Within N12-SX, a neutral zirconium-on-sulfur antisite defect (site 1 of 2) in ZrS<sub>2</sub>I<sub>2</sub> (C2/m) (supercell size: 30 atoms) is found to have a theoretical largest energy gap near the Fermi level of 0.906 eV, a theoretical HOMO-LUMO gap of 0.759 eV, a net magnetic moment of the simulation cell (spin only) of 2 Bohr magnetons and a maximum site-projected spin moment of 0.968 Bohr magnetons.